Computed values

1. reaction Ir(EtCp)(CO)2* → Ir(EtCp)(CO)* + CO* on Ir(111) precovered with 5.6 NH per nm², surface cell area 1.61 nm²: optB88-vdW//rev-vdW-DF2 (remark: the same calculation in rev-vdW-DF2 missed its lab check on clean surfaces' barriers; the layer has a lower arrangement that the search missed; the barrier may be too high, as the path starts above the reactants' lowest state; the layer rearranges into a higher form than its reference, and a lower one may exist; the search may have missed a lower arrangement of the layer) energy of the transition state relative to the gas-phase reactant -1.59 eV
2. *HCHO → *CH₂ + *O on Mo(110) predosed with iodine to 6.2 atoms nm⁻², surface cell area 1.12 nm²: optB88-vdW//rev-vdW-DF2 (remark: the same calculation in rev-vdW-DF2 missed its lab check on clean surfaces' barriers; any barrier to entering the layer is left out) energy of the transition state relative to the gas-phase reactant -1.05 eV
3. loss of one H atom from adsorbed H₂O₂ to the Rh(111) surface, leaving OOH* and H*, at a CH₂CHCH₂ precoverage of 3.0 per nm², surface cell area 1.01 nm²: rev-vdW-DF2 (remark: this method missed its lab check on clean surfaces' barriers; any barrier to entering the layer is left out; a reactant or product has no intact minimum) energy of the transition state relative to the gas-phase reactant -0.13 eV
4. step (CH₃)₂NNH₂* → CH₃N(CH₂)NH₂* + H* on hfac-precovered Ru(0001) (1.3 hfac/nm²), 1.59 nm² cell, hfac: hexafluoroacetylacetonate: RPBE//rev-vdW-DF2 (remark: any barrier to entering the layer is left out) energy of the transition state relative to the gas-phase reactant -0.25 eV
5. Si₃H₈* → SiH₃SiH₂SiH₂* + H* on O-precovered, Si-terminated Mo₃Si(110) (17.0 O/nm²), surface cell area 1.35 nm²: optB88-vdW//rev-vdW-DF2 (remark: the same calculation in rev-vdW-DF2 missed its lab check on clean surfaces' barriers; the layer has a lower arrangement that the search missed; the surface itself rearranges; counts from the reactant's rearranged layer; the top may be too high, as its layer is in a higher form than the reactant's; the search may have missed a lower arrangement of the layer; may include a further rebuilding of the surface; a lower path, on which other bonds change too, may exist) energy of the transition state relative to the gas-phase reactant 0.42 eV